First-principles data

[HSE06 hybrid DFT] Al vacancy near the interface of Al0.25Ga0.75N strained in-plane to the GaN(0001) lattice, Al0.25Ga0.75N side of interface 2, which is the N-polar (000-1) face of GaN, 1.0 Å in, 4 N nearest neighbours (remark: one site in one model; a metastable level; a broken-symmetry spin state; this method missed its lab check): ε_vert(+1→0) − E_VBM(GaN) = 1.04 eV, E_relax after vertical transition (+1 → 0) = 0.36 eV, ε_vert(0→+1) − E_VBM(GaN) = 0.34 eV, E_relax after vertical transition (0 → +1) = 0.35 eV, 1D configuration coordinate offset ΔQ, charge states +1/0 = 1.6 amu^½ Å